DFT results

Formula, Space group, Case, Method, Remark, Surface energy [J m⁻²]
AuO2(001) surface, I41/amd, 7.1 Å film, PBEsol, -, 1.51
TiSb2, I4/mcm, "(101) surface, 6.6 Å film", MACE-MPA-0 (machine-learned potential), -, 0.77
LiSc(110) surface, P4/mmm, 12.5 Å film, PET-OMAD-S (machine-learned potential), -, 0.86
TiMoSi2(010) surface, P21/m, 9.9 Å film, PET-OMAD-S (machine-learned potential), -, 2.22
tetragonal WSi2(110) surface, I4/mmm, 11.4 Å film, LDA, doubtful: it includes the strain energy of another functional's geometry, 2.61
K2PtCl6-type Rb2TiCl6(111) surface, -, 11.8 Å film, PET-OMat-S (machine-learned potential), -, 0.04
GeSiO4(100) surface, Cmmm, 9.1 Å film, PBEsol, -, 1.36
D03 Fe3Si(110) surface, -, 7.8 Å film, MACE-MPA-0 (machine-learned potential), -, 2.16